{"compound": "orthorhombic FePtAuNi", "space_group": "Pmmm, No. 47", "method": "GGA-PBE", "density of states within about 0.4 eV of the Fermi level [states/eV per atom]": 0.988, "largest spin moment on one atom [μB]": 3.196}
{"compound": "Pb3C2Ge", "space_group": "Cm", "method": "DFT-LDA", "density of states within about 0.4 eV of the Fermi level [states/eV per atom]": 0.275}
{"compound": "hexagonal HfZr3N4", "space_group": "P-6m2, No. 187", "method": "DFT-LDA", "density of states within about 0.4 eV of the Fermi level [states/eV per atom]": 0.263}
{"compound": "Fe3Co2Ni7", "space_group": "Pmmm", "method": "GGA-PBE", "density of states within about 0.4 eV of the Fermi level [states/eV per atom]": 0.815, "spin polarisation near the Fermi level [%]": -55.41, "largest spin moment on one atom [μB]": 2.799}
{"compound": "Nb6CN5", "space_group": "P2/m", "method": "GGA-PBEsol", "density of states within about 0.4 eV of the Fermi level [states/eV per atom]": 0.430}
{"compound": "monoclinic Te (tellurium)", "space_group": "C2/m, No. 12", "method": "GGA-PBE", "density of states within about 0.4 eV of the Fermi level [states/eV per atom]": 0.550}
{"compound": "hexagonal GaInBAs3", "space_group": "P63mc, No. 186", "method": "vdW-DF-C09", "density of states within about 0.4 eV of the Fermi level [states/eV per atom]": 0.397}
{"compound": "trigonal GeGa4Te7", "space_group": "P-3m1, No. 164", "method": "rev-vdW-DF2", "density of states within about 0.4 eV of the Fermi level [states/eV per atom]": 0.446}